Calculated properties

According to PBEsol, orthorhombic sodium peroxide (Cmce) has a shear modulus G of 26 GPa and a modulus of elasticity in tension of 66 GPa.